According to rSCAN, Pd incorporated on the Al sublattice (Pd_Al) in tialite (Al2TiO5) (doped with 25% palladium) has a total magnetic moment per cell of 1 Bohr magnetons and a maximum spin magnetic moment on a single atom of 0.614 Bohr magnetons.
According to r2SCAN, MgCrFe2B4 (Pmmm) has a total magnetic moment per cell of 11.48 Bohr magnetons and a maximum spin magnetic moment on a single atom of 1.631 Bohr magnetons.
According to PBEsol, the neutral Ba self-interstitial (Ba_i) in BaGd2O4 (Fd-3m) (supercell of 28 atoms) (remark: doubtful) has a total magnetic moment per cell of 55.88 Bohr magnetons and a maximum spin magnetic moment on a single atom of 6.820 Bohr magnetons.
At the r2SCAN level, Mn substituting for Si in FeSi-type RuSi (P213) (1 in 16) shows a total magnetic moment per cell of 3 Bohr magnetons and a maximum spin magnetic moment on a single atom of 3.530 Bohr magnetons.
According to PBEsol, neutral Li at an interstitial site (Li_i) in cotunnite-type MnF2 (supercell of 24 atoms) (remark: not the ground state; doubtful: the moment doesn't fit the electron count, so bands are partly filled on this k-mesh) has a total magnetic moment per cell of 39.41 Bohr magnetons and a maximum spin magnetic moment on a single atom of 4.390 Bohr magnetons.
At the HLE16 level, Mo incorporated on the Se sublattice (Mo_Se) (site 2 of 2) in 3R-GaSe (on 1 of 14 sublattice sites) shows a total magnetic moment per cell of 4.001 Bohr magnetons and a maximum spin magnetic moment on a single atom of 3.434 Bohr magnetons.
At the r2SCAN level, Al substituting for Sn in SnS2 (I-42d) (1 in 10) shows a total magnetic moment per cell of 0.999 Bohr magnetons and a maximum spin magnetic moment on a single atom of 0.096 Bohr magnetons.
At the r2SCAN level, Zn incorporated on the In sublattice (Zn_In) (site 2 of 3) in In5GaN6 (P2) (on 1 of 10 sublattice sites) (remark: doubtful) shows a total magnetic moment per cell of 0.480 Bohr magnetons and a maximum spin magnetic moment on a single atom of 0.062 Bohr magnetons.